Calculated properties

According to optB88-vdW, a neutral Pd vacancy in CaLaPd2As2 (space group P-3m1) (24-atom cell, from the pure elements) (remark: doubtful: it includes the strain energy of another functional's geometry) has a formation energy of 1.0 eV.